First-principles data

With HSE06 on r2SCAN geometries, we obtain for an O atom (bonded to 2 In and 1 Ga; 3.78 Å from the defect) at interstitial H (charge -1; as H on metal; nearest metals In at 1.8 Å, In at 1.9 Å, Zn at 2.2 Å, Zn at 2.9 Å and Zn at 3.2 Å) in amorphous oxide with a metal composition of In:Ga:Zn = 1:1:2 (remark: such values missed their lab check; a learned potential made the glass; usually not the lowest form at this charge; includes a lasting rearrangement of the glass) a C_Q(¹⁷O) of 4.22 MHz. Calculations on an O atom (bonded to 2 Ga and 1 Zn; 3.72 Å from the defect) at an O vacancy holding one H (charge -1; as H on metal; the missing O was bonded to 1 In, 1 Ga and 1 Zn; nearest metals In at 1.7 Å, Ga at 1.8 Å, Zn at 2.1 Å, Zn at 2.8 Å and Ga at 3.1 Å) in a-InGaZnO4 (cooling rate 3 K/ps) with LAK on r2SCAN geometries (remark: such values missed their lab check; a learned potential made the glass; metals trap two of the electrons, and in HSE06 such forms are almost never as stable as charge +1) yield a C_Q(¹⁷O) of 4.27 MHz. With LAK on r2SCAN geometries, we obtain for an O atom (bonded to 3 In and 1 Zn; 2.43 Å from the defect) at an O vacancy holding two H (charge +2; as one H on metal and a hydroxyl; the missing O was bonded to 2 In and 2 Zn; nearest metals Zn at 2.0 Å, In at 2.1 Å, In at 2.6 Å, Zn at 3.0 Å and Zn at 3.0 Å) in amorphous In-Zn-O with In:Zn = 1:2 (remark: such values missed their lab check; a learned potential made the glass) a C_Q(¹⁷O) of 2.69 MHz. With r²SCAN, we obtain for an O atom (bonded to 2 Ga and 1 Zn at 1.80 to 1.97 Å) in amorphous Ga-Zn oxide (Ga:Zn = 1:5) (defect-free, quenched sample 1) (remark: such values missed their lab check; a learned potential made the glass) a C_Q(¹⁷O) of 5.49 MHz and a η_Q of 0.46. With r²SCAN, we obtain for an O atom (bonded to 2 In and 2 Zn; 3.38 Å from the defect) at an O vacancy holding two H (charge 0; as two H on metals; the missing O was bonded to 1 In, 1 Ga and 1 Zn; nearest metals Zn at 1.9 Å, Ga at 1.9 Å, In at 2.3 Å, Zn at 3.4 Å and Zn at 3.5 Å) in amorphous oxide with a metal composition of In:Ga:Zn = 5:1:6 (remark: such values missed their lab check; a learned potential made the glass; the sign means little, as η is near 1) a C_Q(¹⁷O) of 3.43 MHz and a η_Q of 0.93. Calculations on an O atom (bonded to 2 In and 1 Ga at 1.83 to 2.30 Å) in amorphous In-Ga-O with In:Ga = 2:1 (sample 1, generated by quenching, no defect introduced) with r2SCAN with semicore states (remark: such values missed their lab check; a learned potential made the glass) yield a C_Q(¹⁷O) of 5.24 MHz. With LAK on r2SCAN geometries, we obtain for an O atom (bonded to 3 In; 2.62 Å from the defect) at an O vacancy holding one H (charge +1; as H on metal; the missing O was bonded to 2 In and 2 Ga; nearest metals Ga at 1.8 Å, Ga at 2.1 Å, In at 2.5 Å, In at 2.5 Å and Zn at 3.2 Å) in amorphous In-Ga-Zn oxide (In:Ga:Zn = 4:2:3) (remark: such values missed their lab check; a learned potential made the glass) a C_Q(¹⁷O) of 5.25 MHz. Calculations on an O atom (of a hydroxyl; neighbours Ga at 1.87 Å (which has 3 O), Zn at 2.03 Å (4 O), Zn at 2.15 Å (4 O); H at 1.020 Å; 1.02 Å from the defect) at an O vacancy holding two H (charge +2; as one H on metal and a hydroxyl; the missing O was bonded to 2 Ga and 1 Zn; nearest metals Ga at 1.8 Å, Ga at 1.9 Å, Zn at 2.3 Å, Zn at 2.7 Å and Zn at 3.6 Å) in amorphous Ga-Zn oxide (Ga:Zn = 1:2) with HSE06 on r2SCAN geometries (remark: such values missed their lab check; a learned potential made the glass; the sign means little, as η is near 1) yield a C_Q(¹⁷O) of 4.44 MHz and a η_Q of 0.83.